First-principles data

Ga$_3$Ni$_4$Sc$_{13}$ (P4$_2$/nmc, No. 137) was studied in r2SCAN, where its rigidity modulus equals 33 GPa and its elastic modulus (E) equals 86 GPa. Within r2SCAN+U, NaTaMoO6 (P1) is found to have a rigidity modulus of 48 GPa and an elastic modulus (E) of 123 GPa. ThLa$_3$Si$_8$ (P6/mmm, No. 191) was studied in r2SCAN, where its rigidity modulus equals 29 GPa and its elastic modulus (E) equals 78 GPa. ZnCuLi$_4$Ge$_2$ (P$\bar{4}$m2, No. 115) was studied in r2SCAN+rVV10, where its rigidity modulus equals 48 GPa and its elastic modulus (E) equals 115 GPa.